Simulation summary

ordered InSe₀.₆₂₅S₀.₃₇₅ [Cm] by HSE06+D3 → calculated band gap 1.38 eV
Be₃CuS₄ [P4̄3m] by GAM → calculated band gap 0.00 eV
ordered Mg₀.₈Zn₀.₂Rh(1 1 0) slab [P4/mmm], 6.5 Å film by DFT-HSE06 → calculated band gap 0.00 eV
Pd4AuIn [C2/m], (010) surface, 3.9 Å film by MVS → calculated band gap 0.00 eV